According to WC, MgZnO2 in P3m1 (P3m1 order with 33% unlike pairs) (remark: doubtful: it includes the strain energy of another functional's geometry) has an energy relative to the P3m1 order with 17% unlike pairs of -3.702 meV/atom.